First-principles data

We ran HSE03 on the (001) surface of SrTeO4 (C2/c) (4.1 Å film) and found that its calculated smallest direct gap is 3.011 eV.
We ran evGW0@r2SCAN on the (1 1 0) cubic SrCaSi surface (F4̄3m) (5.2 Å film) and found that its calculated smallest direct gap is 1.634 eV.
When orthorhombic Cu₂SnSSe₂ (Cmc2₁) is calculated with HSE06, the calculated smallest direct gap is 0.450 eV and the hole mass (harmonic mean over directions) is 0.312 m_e.
We ran HISS on a two-dimensional crystal of rhombohedral UO₂F₂ (R3̄m) (1 layer) and found that its calculated smallest direct gap is 6.527 eV and its hole mass (harmonic mean over directions) is 4.325 m_e.
When the (112̄0) CaAl2Si2-type BaMg₂As₂ surface (11.2 Å film) is calculated with PBEsol, the calculated smallest direct gap is 1.089 eV.
When a thin film exposing the (110) face of B₄CO₄ (about 12 Å thick (on the ordered crystal's own axes)) is calculated with HSE06, the calculated smallest direct gap is 6.352 eV.
We ran HSE06 on the (0 1 0) orthorhombic IrAsTe surface (Pca2₁) (18.5 Å film) and found that its calculated smallest direct gap is 1.279 eV.
When orthorhombic Pb₄SnSe₂Te₃ (Imm2) is calculated with HISS, the calculated smallest direct gap is 0.816 eV.
We ran PBEsol on the (0 1 0) monoclinic BaV₂O₆ surface (C2/m) (7.5 Å film) and found that its calculated smallest direct gap is 3.020 eV.
We ran HSE12s on monoclinic CuGaSTe (Cc) and found that its calculated smallest direct gap is 1.855 eV.
When the (1 0 0) tetragonal K₂MgGeS₄ surface (I4̄2m) (3.8 Å film) is calculated with HSE06, the calculated smallest direct gap is 3.821 eV.
When monoclinic ZnWO₄ (P2₁/c) is calculated with HISS, the calculated smallest direct gap is 2.743 eV.
We ran HSE06 on the (1 0 0) tetragonal ordered Hg₀.₂Zn₀.₈Te surface (I4̄m2) (6.5 Å film) and found that its calculated smallest direct gap is 2.094 eV.
When the (112̄0) rhombohedral HgGa₄Sb₄Te surface (R3m) (4.4 Å film) is calculated with HSE06, the calculated smallest direct gap is 1.922 eV.
When the (0 0 1) tetragonal CsO₄Br surface (I4₁/amd) (11.1 Å film) is calculated with HSE12s, the calculated smallest direct gap is 6.384 eV.
When the (0 1 0) orthorhombic CsNa₂H₂F surface (Immm) (4.6 Å film) is calculated with r2SCAN, the calculated smallest direct gap is 4.016 eV.
When hexagonal YScCS (P6₃mc) is calculated with HSE06, the calculated smallest direct gap is 1.187 eV.
When the (0 1 0) monoclinic ordered Mg₀.₅Cd₀.₅S₀.₅Se₀.₅ surface (Cm) (8.3 Å film) is calculated with r2SCAN, the calculated smallest direct gap is 2.768 eV.
When CsMgTlTe2 (C2/m) is calculated with HSE06, the calculated smallest direct gap is 2.381 eV.
We ran LDA on a two-dimensional crystal of monoclinic InSe₂ (C2/m) (3 layers) (remark: doubtful: the gap is so narrow that the bands may be crossed or inverted) and found that its calculated smallest direct gap is 0.451 eV.
When the (1 0 0) orthorhombic GaAlBAs₃ surface (Imm2) (3.8 Å film) is calculated with HSE06, the calculated smallest direct gap is 2.065 eV.
We ran LDA on monoclinic Hf₂PtSe₄Te₂ (Cm) (remark: doubtful: the gap is so narrow that the bands may be crossed or inverted) and found that its calculated smallest direct gap is 0.177 eV.
We ran HSE12 on a thin film exposing the (010) face of MgTe (about 14 Å thick, with Se for the outermost Te) and found that its calculated smallest direct gap is 3.143 eV.
We ran HSE06+D3 on monoclinic Sb₆Se₂Te₇ (Cm) and found that its calculated smallest direct gap is 0.394 eV.
We ran HSE06 on the (010) surface of Cd2ZnWO6 (P21/c) (8.2 Å film) and found that its calculated smallest direct gap is 3.606 eV.
When the (0 1 0) orthorhombic ordered In₀.₅Al₀.₅S surface (Ima2) (9.0 Å film) is calculated with HISS, the calculated smallest direct gap is 3.540 eV.
When the (010) surface of Pb3SnS4 (C2/m) (8.3 Å film) is calculated with HSE06, the calculated smallest direct gap is 1.855 eV.
We ran HSE06 on the (112̄0) hexagonal BaAgP surface (P6₃/mmc) (11.1 Å film) and found that its calculated smallest direct gap is 0.811 eV.
When monoclinic CsZnBr₃ (C2/m) is calculated with HSE06, the calculated smallest direct gap is 5.062 eV.
When the (1 0 0) tetragonal ordered Cd₀.₂Hg₀.₄Zn₀.₄Se surface (I4̄m2) (6.3 Å film) is calculated with HSE06, the calculated smallest direct gap is 1.863 eV.
When the (101̄0) trigonal PbAl₂ZrO₆ surface (P3̄m1) (9.0 Å film) is calculated with HSEsol, the calculated smallest direct gap is 3.612 eV.
When the (010) surface of Hg2Zn3S4Se (Cm) (3.9 Å film) is calculated with HSE06, the calculated smallest direct gap is 2.922 eV.